{"formula": "Ga(CO3)F", "sg": "P63/m", "xc": "r²SCAN+rVV10", "volume [Å³ per atom]": 13}